Simulation summary

formula	symmetry	case	functional	result
FeIr5	Cm	(010) surface, 8.1 Å film	HSE06	work function φ 4.7 eV
Zr3C2S	P63/mmc	neutral S_C defect, 48-atom cell, chemical potentials of the pure elements	r2SCAN	E_form 0.1 eV